DFT results

Within r2SCAN meta-GGA, Ag2ZnIn2S5 in I-42d is found to have an energy of formation of -0.6 eV per atom. Within r2SCAN meta-GGA, Ag2CuPSe4 in P1 (no spin) is found to have an energy of formation of -0.2 eV per atom.